DFT results

Crystal & Case & Functional & Remark & Result \\
\hline
amorphous Ga-Zn oxide (Ga:Zn = 1:2) & O atom (bonded to 2 Ga and 1 Zn; 3.36 Å from the defect) at an O vacancy (charge 0; the missing O was bonded to 1 Ga and 3 Zn; nearest metals Ga at 1.4 Å, Zn at 2.0 Å, Zn at 2.4 Å, Zn at 2.5 Å and Ga at 3.4 Å) & HSE06 on r2SCAN geometries & such values missed their lab check; a learned potential made the glass; includes a lasting rearrangement of the glass & ¹⁷O QCC (C_Q) 4.83 MHz \\
a-InZnO (In:Zn = 2:1) & O atom (bonded to 4 In; 2.90 Å from the defect) at an O vacancy holding one H (charge +1; as H on metal; the missing O was bonded to 3 In; nearest metals In at 2.0 Å, In at 2.3 Å, In at 3.4 Å, In at 3.6 Å and In at 3.8 Å) & HSE06 on r2SCAN geometries & such values missed their lab check; a learned potential made the glass & ¹⁷O QCC (C_Q) 3.14 MHz \\
a-InGaO (In:Ga = 3:1) & O atom (bonded to 3 In at 2.05 to 2.13 Å), defect-free, melt-quenched sample 6 & LAK on r2SCAN geometries & such values missed their lab check; a learned potential made the glass & ¹⁷O QCC (C_Q) 4.44 MHz \\
amorphous In-Ga-Zn oxide (In:Ga:Zn = 1:4:1) & O atom (bonded to 1 In and 2 Ga at 1.85 to 2.14 Å), defect-free, quenched sample 7 & LAK on r2SCAN geometries & such values missed their lab check; a learned potential made the glass & ¹⁷O QCC (C_Q) 4.93 MHz \\
amorphous form of In$_2$O$_3$ & O atom (bonded to 4 In at 2.09 to 2.37 Å), defect-free, melt-quenched sample 7 & r2SCAN with semicore states & such values missed their lab check; a learned potential made the glass & ¹⁷O QCC (C_Q) -1.27 MHz \\
amorphous indium gallium zinc oxide with an atomic ratio of In:Ga:Zn = 3:1:1 & O atom (bonded to 2 In, 1 Ga and 1 Zn; 3.82 Å from the defect) at interstitial H (charge -1; as H on metal; nearest metals In at 1.8 Å, In at 2.3 Å, In at 2.7 Å, In at 3.0 Å and Ga at 3.2 Å) & LAK on r2SCAN geometries & such values missed their lab check; a learned potential made the glass; usually not the lowest form at this charge & ¹⁷O QCC (C_Q) 2.89 MHz \\
amorphous indium gallium zinc oxide with an atomic ratio of In:Ga:Zn = 1:3:2 & O atom (bonded to 1 In, 1 Ga and 1 Zn; 3.22 Å from the defect) at an O vacancy (charge 0; the missing O was bonded to 2 In and 1 Ga; nearest metals In at 1.3 Å, In at 1.8 Å, Ga at 2.9 Å, Zn at 3.3 Å and Zn at 3.5 Å) & LAK on r2SCAN geometries & such values missed their lab check; a learned potential made the glass & ¹⁷O QCC (C_Q) 4.20 MHz \\
amorphous indium gallium zinc oxide with an atomic ratio of In:Ga:Zn = 3:2:1 & O atom (bonded to 2 In and 2 Ga; 3.66 Å from the defect) at an O vacancy (charge 0; the missing O was bonded to 3 In and 1 Ga; nearest metals Ga at 1.6 Å, In at 2.0 Å, In at 2.6 Å, In at 2.6 Å and In at 3.6 Å) & HSE06 on r2SCAN geometries & such values missed their lab check; a learned potential made the glass & ¹⁷O QCC (C_Q) 1.86 MHz \\
amorphous indium gallium zinc oxide with an atomic ratio of In:Ga:Zn = 2:3:1 & O atom (bonded to 3 Ga; 3.96 Å from the defect) at interstitial H (charge +1; as a hydroxyl; nearest metals Ga at 2.3 Å, Zn at 2.5 Å, In at 2.6 Å, Ga at 3.0 Å and In at 3.2 Å) & r2SCAN & such values missed their lab check; a learned potential made the glass & ¹⁷O QCC (C_Q) 5.23 MHz; quadrupole asymmetry parameter η 0.12 \\
a-InGaO (In:Ga = 2:1) & O atom (bonded to 2 In and 1 Ga; 3.87 Å from the defect) (the lower in coupling of 2 such) at interstitial H (charge +1; as a hydroxyl; nearest metals In at 2.5 Å, In at 2.6 Å, In at 2.7 Å, In at 2.7 Å and Ga at 3.2 Å) & r2SCAN & such values missed their lab check; a learned potential made the glass; the sign means little, as η is near 1 & ¹⁷O QCC (C_Q) 4.34 MHz; quadrupole asymmetry parameter η 0.99 \\
a-GaZnO (Ga:Zn = 1:1) & O atom (bonded to 2 Ga and 1 Zn; 4.00 Å from the defect) at interstitial H (charge -1; as a hydroxyl; nearest metals Zn at 2.4 Å, Zn at 2.5 Å, Ga at 2.6 Å, Zn at 2.7 Å and Ga at 2.9 Å) & LAK on r2SCAN geometries & such values missed their lab check; a learned potential made the glass; metals trap two of the electrons & ¹⁷O QCC (C_Q) 4.48 MHz \\
amorphous In-Ga oxide (In:Ga = 1:2) & O atom (bonded to 2 In and 2 Ga; 2.63 Å from the defect) at an O vacancy holding two H (charge +2; as one H on metal and a hydroxyl; the missing O was bonded to 3 Ga; nearest metals Ga at 1.8 Å, Ga at 2.3 Å, Ga at 2.7 Å, Ga at 3.0 Å and Ga at 3.0 Å) & r2SCAN & such values missed their lab check; a learned potential made the glass & ¹⁷O QCC (C_Q) -0.99 MHz; quadrupole asymmetry parameter η 0.70 \\
a-InZnO (In:Zn = 1:1) & O atom (bonded to 3 In and 1 Zn at 1.94 to 2.42 Å), defect-free, melt-quenched sample 5 & LAK on r2SCAN geometries & such values missed their lab check; a learned potential made the glass & ¹⁷O QCC (C_Q) 3.98 MHz \\
amorphous InGaZnO4 of low density (5.53 g/cm³) & O atom (bonded to 1 In, 1 Ga and 2 Zn; 3.74 Å from the defect) at an O vacancy with one H 2.7 Å away (charge -1; as H on metal; the missing O was bonded to 1 Ga and 2 Zn; the metals nearest to the vacant site are Ga at 1.4 Å, Zn at 1.8 Å, Ga at 2.9 Å, Zn at 3.4 Å and Ga at 3.7 Å) & HSE06 on r2SCAN geometries & such values missed their lab check; a learned potential made the glass; metals trap two of the electrons, and in HSE06 such forms are almost never as stable as charge +1 & ¹⁷O QCC (C_Q) 2.95 MHz \\
amorphous indium gallium zinc oxide with an atomic ratio of In:Ga:Zn = 1:1:4 & O atom (bonded to 1 Ga and 2 Zn; to 1 Ga and 3 Zn without the defect; 3.72 Å from the defect) at an O vacancy (charge 0; the missing O was bonded to 4 Zn; nearest metals Zn at 1.6 Å, Zn at 1.9 Å, Zn at 1.9 Å, Zn at 3.0 Å and In at 3.6 Å) & LAK on r2SCAN geometries & such values missed their lab check; a learned potential made the glass & ¹⁷O QCC (C_Q) 3.42 MHz \\
a-InZnO (In:Zn = 1:3) & O atom (bonded to 1 In and 3 Zn; 3.00 Å from the defect) at an O vacancy holding one H (charge -1; as H on metal; the missing O was bonded to 2 In and 2 Zn; nearest metals Zn at 1.9 Å, In at 1.9 Å, Zn at 2.1 Å, In at 2.4 Å and Zn at 2.7 Å) & HSE06 on r2SCAN geometries & such values missed their lab check; a learned potential made the glass; it may ionize in a larger cell; metals trap two of the electrons, and in HSE06 such forms are almost never as stable as charge +1 & ¹⁷O QCC (C_Q) 2.65 MHz \\
amorphous In-Zn oxide (In:Zn = 1:5) & O atom (of a hydroxyl; neighbours Zn at 2.06 Å (which has 4 O), Zn at 2.14 Å (5 O), Zn at 2.15 Å (4 O); H at 0.976 Å; 0.98 Å from the defect) at interstitial H (charge -1; as a hydroxyl; nearest metals Zn at 2.4 Å, Zn at 2.5 Å, Zn at 2.7 Å, Zn at 2.8 Å and In at 2.8 Å) & r2SCAN & such values missed their lab check; a learned potential made the glass; it may ionize in a larger cell; metals trap two of the electrons, and in HSE06 such forms are almost never as stable as charge +1; includes a lasting rearrangement of the glass & ¹⁷O QCC (C_Q) -6.01 MHz; quadrupole asymmetry parameter η 0.45 \\
a-InZnO (In:Zn = 5:1) & O atom (bonded to 4 In at 2.08 to 2.39 Å), defect-free, melt-quenched sample 3 & r2SCAN with semicore states & such values missed their lab check; a learned potential made the glass & ¹⁷O QCC (C_Q) -1.59 MHz \\
amorphous In-Ga-Zn oxide (In:Ga:Zn = 1:3:6) & O atom (bonded to 1 In, 1 Ga and 2 Zn; to 1 In, 2 Ga and 1 Zn without the defect; 1.65 Å from the defect) at an O vacancy (charge +2; the missing O was bonded to 1 Ga and 3 Zn; nearest metals Zn at 2.0 Å, Zn at 2.0 Å, Ga at 2.2 Å, Zn at 2.8 Å and Ga at 3.0 Å) & LAK on r2SCAN geometries & such values missed their lab check; a learned potential made the glass; includes a lasting rearrangement of the glass & ¹⁷O QCC (C_Q) 3.77 MHz \\
amorphous indium gallium zinc oxide with an atomic ratio of In:Ga:Zn = 1:2:1 & O atom (bonded to 1 Ga and 3 Zn at 1.90 to 2.12 Å), defect-free, melt-quenched sample 8 & r2SCAN with semicore states & such values missed their lab check; a learned potential made the glass & ¹⁷O QCC (C_Q) 1.80 MHz \\
amorphous indium gallium zinc oxide with an atomic ratio of In:Ga:Zn = 2:1:3 & O atom (bonded to 1 In and 3 Zn; to 2 In and 2 Zn without the defect; 3.72 Å from the defect) at an O vacancy (charge 0; the missing O was bonded to 3 In and 1 Zn; nearest metals In at 2.2 Å, In at 2.3 Å, Zn at 2.4 Å, Zn at 3.2 Å and Zn at 3.2 Å) & LAK on r2SCAN geometries & such values missed their lab check; a learned potential made the glass; it may ionize in a larger cell; includes a lasting rearrangement of the glass & ¹⁷O QCC (C_Q) -1.88 MHz \\
amorphous indium gallium zinc oxide with an atomic ratio of In:Ga:Zn = 1:1:2 & O atom (bonded to 2 In and 2 Zn; 3.44 Å from the defect) at an O vacancy (charge +2; the missing O was bonded to 2 In and 1 Ga; nearest metals In at 2.3 Å, In at 2.3 Å, Ga at 3.2 Å, Ga at 3.3 Å and Ga at 3.3 Å) & r2SCAN & such values missed their lab check; a learned potential made the glass; includes a lasting rearrangement of the glass & ¹⁷O QCC (C_Q) -2.38 MHz; quadrupole asymmetry parameter η 0.32 \\
amorphous indium gallium zinc oxide with an atomic ratio of In:Ga:Zn = 5:1:6 & O atom (bonded to 1 In and 3 Zn; 3.56 Å from the defect) (the higher in coupling of 2 such) at interstitial H (charge -1; as a hydroxyl; nearest metals Zn at 2.3 Å, Zn at 2.6 Å, In at 2.7 Å, In at 2.9 Å and In at 2.9 Å) & r2SCAN & such values missed their lab check; a learned potential made the glass; it may ionize in a larger cell; metals trap two of the electrons, and in HSE06 such forms are almost never as stable as charge +1; includes a lasting rearrangement of the glass & ¹⁷O QCC (C_Q) -1.52 MHz; quadrupole asymmetry parameter η 0.87 \\
a-InGaO (In:Ga = 1:5) & O atom (bonded to 1 In and 2 Ga; 3.03 Å from the defect) at an O vacancy (charge 0; the missing O was bonded to 1 In and 2 Ga; nearest metals In at 1.4 Å, Ga at 1.5 Å, Ga at 2.5 Å, In at 3.4 Å and Ga at 3.6 Å) & r2SCAN & such values missed their lab check; a learned potential made the glass & ¹⁷O QCC (C_Q) 5.96 MHz; quadrupole asymmetry parameter η 0.48 \\